Simulation summary

When hexagonal Ni7B (#194) is calculated with r2SCAN, the atomic volume is 10.0 A^3/atom.